6H-SiC (000-1)/NbO interface / r2SCAN with HSE06 band edges (remark: this method failed its lab check) / electron barrier: 2.04 eV / hole barrier: 0.87 eV
Ag (110) contact to MoSe₂ monolayer / r2SCAN+rVV10 with HSE06 band edges (remark: this method failed a lab check: a barrier's change between two contacts, against spectra) / electron barrier: 0.436 eV / hole barrier: 1.369 eV
baryte-type BaSO₄ (001) with a Sb (0001) overlayer / r2SCAN+rVV10 with HSE06 band edges / electron barrier: 4.61 eV
SiGe (110)/V₂Ga₅ interface / r2SCAN with HSE06 band edges (remark: this method failed its lab check) / electron barrier: 0.79 eV / hole barrier: 0.24 eV
P in place of Ge at the interface of PtGe2(100) on Ge(001), 1.55×10¹⁴ per cm² / DFT (r2SCAN) (remark: the Fermi level reaches a band edge; a lone dopant may differ; an idealized interface; this method failed its lab check) / electron barrier: 0.48 eV / hole barrier: -0.13 eV
YNiSb (110) covered by LaCuO₃ (10-14) / r2SCAN+rVV10 with HSE06 band edges (remark: this method failed a lab check: a barrier's change between two metals on one substrate) / electron barrier: 0.39 eV / hole barrier: 0.01 eV
amorphous Ti₀.₆Be₀.₄O₁.₆/GaN / r2SCAN with hybrid band edges (remark: a learned potential made the glass; this method failed a lab check: barrier for electrons) / electron barrier: 0.802 eV
Si (111)/Hf₃Si₂ interface, with interfacial Ge / r2SCAN with HSE06 band edges (remark: this method failed its lab check) / electron barrier: 0.40 eV / hole barrier: 0.72 eV